{"compound": "amorphous SiLaAlOxNy (Si:La:Al = 69:21:10, O:N = 50:50)", "method": "r²SCAN+rVV10", "remark": "a learned potential made the glass", "mean Born charge (Al) [e]": 2.75, "mean Born charge (La) [e]": 4.01, "mean Born charge (N) [e]": -2.42, "mean Born charge (O) [e]": -2.09, "mean Born charge (Si) [e]": 3.19}
{"compound": "amorphous Zr0.74Si0.26O2", "method": "r²SCAN+rVV10", "remark": "a learned potential made the glass", "mean Born charge (O) [e]": -2.31, "mean Born charge (Si) [e]": 3.68, "mean Born charge (Zr) [e]": 4.99}
{"compound": "amorphous HfSiOxNy (Hf:Si = 85:15, O:N = 58:42)", "method": "r²SCAN+rVV10", "remark": "a learned potential made the glass", "mean Born charge (Hf) [e]": 4.82, "mean Born charge (N) [e]": -3.11, "mean Born charge (O) [e]": -2.58, "mean Born charge (Si) [e]": 3.52}
{"compound": "amorphous Nb73La20Si7 oxide", "method": "r²SCAN+rVV10", "remark": "a learned potential made the glass", "mean Born charge (La) [e]": 4.55, "mean Born charge (Nb) [e]": 5.80, "mean Born charge (O) [e]": -2.40, "mean Born charge (Si) [e]": 3.99}